First-principles data

formula, space group, system, theory, remark, result
diamond-cubic germanium, Fd-3m, "Nb on a lattice site, most stable geometry for each charge state", hybrid DFT (HSE06), -, lowest principal value of the force dipole tensor at defect charge q = 0 (positive when it dilates the crystal) 3.5 eV; second-largest principal component of the elastic dipole tensor for charge state 0 (positive if the defect expands the lattice) 3.5 eV; largest principal value of the elastic dipole tensor in charge state 0 (positive for lattice expansion) 5.9 eV
self-supported h-BN sheet one atomic layer thick, -, "one impact of a neutral 25 eV Xe atom, incident along the normal, on a line that passes 0.71 Å from B at the top and 0.73 Å from N at the top, slab at 0 K, at the moment of the greatest force on the projectile", RPBE on r²SCAN geometries, "not checked against measurements; one trajectory, not a mean", PE vs. resting slab + distant projectile 8.27 eV
bare AlN(10-10) surface, -, "As atom (in AsH2; bonded to 2 H, and to 2 Al of the surface) of reacted AsH3 (split into AsH2 (on Al) and H (on N)), adsorbed at a surface density of 1.08 × 10¹⁴ per cm²", HSE06 ΔSCF on r²SCAN+rVV10 geometries, not checked against measurements; other products may be lower, EB(As 3d5/2) − EB(As 3d5/2 of As bonded to 3 H in gas-phase AsH₃) -2.35 eV
amorphous ternary oxide containing gallium and zinc in a mole ratio of 5 to 1, -, "Ga atom (bonded to 4 O; 3.62 Å from the defect) at interstitial H (charge -1; as H on metal; nearest metals Ga at 1.6 Å, Ga at 1.6 Å, Ga at 2.9 Å, Ga at 3.0 Å and Ga at 3.3 Å)", LAK on r²SCAN geometries, "such values missed their lab check; a learned potential made the glass; usually not the lowest form at this charge; the sign means little, as η is near 1", ⁷¹Ga C_Q -18.8 MHz
gaseous Rh(CH3O)2Cl, -, -, ωB97M-V//ωB97X-D3(BJ), -, ground-state multiplicity 1
"SiH₂I₂* → SiHI₂* + H* step on Ni-terminated δ-Ni₂Si(100), indexed with b < a < c, at an I precoverage of 5.7 nm⁻²", -, slab area 1.05 × 10⁻¹⁴ cm² per cell, optB88-vdW//rev-vdW-DF2, the same calculation in rev-vdW-DF2 missed its lab check on clean surfaces' barriers; an adsorbed state may be short-lived, "ETS − EIS, with the adsorbed reactant as initial state 0.27 eV"
gas-phase ion-pair formation e⁻ + Ni(NMe2)2 → Ni(NMe2)⁻ + NMe2⁺ (rearranged) + e⁻, -, -, r²SCAN-D4//ωB97X-D3(BJ), not checked against measurements; a ground state's spin is unsure, thermodynamic threshold (T = 0 K) 8.07 eV
amorphous phase of In-Ga-Zn-O with 1:1:4 cation stoichiometry, -, "O atom (bonded to 1 Ga and 2 Zn; 1.81 Å from the defect) at interstitial H (charge +1; as a hydroxyl; nearest metals Zn at 2.3 Å, Ga at 2.6 Å, Ga at 2.7 Å, In at 2.9 Å and Zn at 2.9 Å)", HSE06 on r²SCAN geometries, such values missed their lab check; a learned potential made the glass, ¹⁷O quadrupole coupling C_Q (eQV_zz/h) 4.37 MHz
rutile tin dioxide, -, "complex of a substitutional N impurity at the O site and a substitutional N impurity at the O site, charge +1, spin 1/2, about C1 symmetry, nucleus: Sn with 4 O at 1.96 to 2.08 Å and 2 N at 2.09 to 2.14 Å, 2.09 Å from the atom with the most spin", hybrid DFT (HSE06), this charge is never the stable one; the isotropic part lacks core polarization, tin-119 hyperfine tensor eigenvalue with the smallest absolute value 307 MHz; ¹¹⁹Sn HFC tensor principal value (second largest in magnitude) 347 MHz; largest-magnitude principal value of the ¹¹⁹Sn hyperfine tensor 354 MHz
the reaction MoCl4* → MoCl3* + Cl* on Mo(321) precovered with 7.2 Cl per nm², -, 1.11 nm² cell, harmonic transition-state theory on RPBE//rev-vdW-DF2, "the layer rearranges into a higher form than its reference, and a lower one may exist; an adsorbed state may be short-lived; it may split as it lands; the saddle has no imaginary mode on a rigid slab; the saddle is mainly another motion than the bond's breaking; may be too fast, as any rise to the separated fragments isn't counted; the reactant is unbound in this method, so this means little", log10 of the forward rate constant in s⁻¹ at 200 °C 12.4; log10 of the forward rate constant in s⁻¹ at 300 °C 12.4; log10 of the forward rate constant in s⁻¹ at 400 °C 12.4
cristobalite-like germanium diselenide, I-42d, N interstitial defect, r²SCAN+rVV10, the spin is unsure; a lower state may be missing, no. of unpaired e⁻ (charge +1) 0.0; no. of unpaired e⁻ (charge 0) 1; no. of unpaired e⁻ (charge -1) 0.0; μ_N in the PAW sphere at defect charge state q = 0 0.15 μ_B
"La₂O₃(0001) (hexagonal, hydroxylated, 10.0 OH/nm²)", -, "band of the antisymmetric La-O stretch of OH bonded to three La (mixed with the bend of OH bonded to three La; one mode per cell) at the reacting site before the step O-H* + SiMe3(NMe2) → O-SiMe3* + HNMe2, computational cell 1.2 nm² in area", DFT (PBEsol), "such values missed their lab check in r2SCAN+rVV10; one of several forms of this termination; less sure, as it couples to atoms that were held", vibrational frequency in the harmonic approximation 399 cm^-1